First-principles data

| compound | symmetry | functional | Gibbs free energy of OH adsorption [eV] | oxygen evolution overpotential η [V] | ΔG(OH* → O*) [eV] | absolute deviation of ΔG_O − ΔG_OH from 1.6 eV [eV] |
|---|---|---|---|---|---|---|
| rhombohedral Y$_3$VO$_6$ (yttrium vanadium oxide) | R$\bar{3}$ | r2SCAN+U | -0.11 | 1.43 | 0.37 | 1.23 |